Calculated properties

Q: What does harmonic transition-state theory on RPBE//rev-vdW-DF2 give for the reaction CH3CH(CH3)OH* → CH3CH(CH3)O* + H* on Ru(0001) precovered with 1.3 hfac per nm² (1.59 nm² cell, hfac: hexafluoroacetylacetonate) (remark: the barrier may be too high, as the path starts above the reactants' lowest state; any barrier to entering the layer is left out; may be too fast, as any rise to the separated fragments isn't counted)?
A: The log10 of the reaction probability per collision from the gas (300 °C, if the layer doesn't block it) is -10.6.

Q: What does harmonic transition-state theory on r2SCAN+rVV10//rev-vdW-DF2 give for the reaction MoHCp(CO)3* → MoHCp(CO)2* + CO* on Mo(110) precovered with 9.1 NH per nm² (slab area 1.75 × 10⁻¹⁴ cm² per cell) (remark: the same calculation in rev-vdW-DF2 missed its lab check on clean surfaces' barriers; the layer has a lower arrangement that the search missed; may be too fast, as any rise to the separated fragments isn't counted)?
A: The log10 of the reaction probability per collision from the gas (300 °C, if the layer doesn't block it) is 0.0.